First-principles data

1. Li4Ni3Sn5O16 (space group P1, No. 1): r2SCAN+U bulk modulus 142 GPa
2. Mg15CdTe8S8 (space group C2, No. 5): HSEsol calculated band gap 3.18 eV
3. AgGa2PSe2 (space group I-4m2, No. 119): r2SCAN+rVV10 volume 22.9 Å³/atom
4. Ga4SiS4 (111) surface (space group Pa-3, No. 205): r²SCAN (remark: may be polar) surface energy 0.80 J/m2
5. Nb3Cu2 (space group I4/mmm), (001) surface: GGA-PBEsol surface energy 2.18 J/m2
6. Zr36N (space group P-3m1, No. 164), no spin: r²SCAN density 6.44 g/cm³, cohesive energy 5.77 eV/atom, states at Fermi level 0.69 per eV per atom
7. La2CuS4 (11-1) surface (space group P21/c, No. 14): r²SCAN surface energy 0.61 J/m2
8. Pr2C2S (space group C2/c): HSE (remark: 4f levels left out) calculated band gap 0.00 eV
9. ZrGe2O6 (space group Pbcn, No. 60): DFT-LDA net moment 0.00 μB/atom
10. CuZn3 (space group P63/mmc, No. 194): r²SCAN energy of formation -0.09 eV/atom; vs expt.: CuZn3 (phase not stated): formation enthalpy -33.5 kJ/mol (298 K)
11. BaMg2 (space group P63/mmc), (10-12) surface: r2SCAN+rVV10 work function 2.56 eV
12. Bi8CoV7O32 (space group P1, No. 1): r²SCAN calculated band gap 0.76 eV